Simulation summary

AlAs, carbon substitutional on aluminum, zero net charge, N↑ − N↓ = 1
functional: HSE
remark: from a small supercell, whose images affect the defect strongly
separation between the carbon atom and each of its 4 nearest arsenic atoms: 2.15 Å
spring constant along the C–As axis for each of the 4 nearest As atoms: 3.0 eV/Å²